Computed values

With r2SCAN, we obtain for Cu2B2S3Se (#5) an enthalpy of formation of -0.4 eV atom⁻¹. With r2SCAN+SOC, we obtain for AlPdCa (#129) a cell volume per atom of 21 Å³ per atom. With PBEsol, we obtain for Ga2In3P3As2 (#44) (+2% biaxial strain parallel to (001), zero out-of-plane strain) (remark: doubtful: the gap is so narrow that the bands may be crossed or inverted) a theoretical energy gap of 0.1 eV. Calculations on GaCoBa2 (#160) (+0.5% uniaxial strain parallel to [11-20]) with PET-OMat-S (machine-learned potential) yield a total energy per atom referenced to zero strain of 0.056 meV per atom and a tension-positive uniaxial stress of 0.099 GPa. Calculations on Ga5RuY (#123) with MACE-MPA-0 (machine-learned potential) yield a lowest zone-centre optic mode frequency (negative when imaginary) of 77.41 cm-1. With r2SCAN+rVV10, we obtain for Zn3SiGe2P6 (#5) an enthalpy of formation of -0.3 eV atom⁻¹. Calculations on In2Ga3Sb5 (I-4m2) with PBEsol (remark: without LO-TO splitting) yield a highest Γ-point phonon frequency of 214 cm-1. With rVV10, we obtain for S (#20) a theoretical energy gap of 1.6 eV. In experiments on S (Fddd), the band gap is 2.5 eV. With HSE06+D3, we obtain for 1T-PtS2 (#164) a theoretical smallest direct gap of 1.708 eV. Calculations on Pt3SrP (#99) with PET-MAD-S 1.6 (machine-learned potential) (remark: without LO-TO splitting) yield a highest Γ-point phonon frequency of 388 cm-1. With PET-OMat-S (machine-learned potential), we obtain for NiZnScMg (#216) a cell volume per atom of 16 Å³ per atom. With LDA, we obtain for Rb2ZrClI3Br2 (Cm) (+2% uniaxial strain along [001]) a total energy per atom referenced to zero strain of 0.896 meV per atom and a tension-positive uniaxial stress of 0.430 GPa.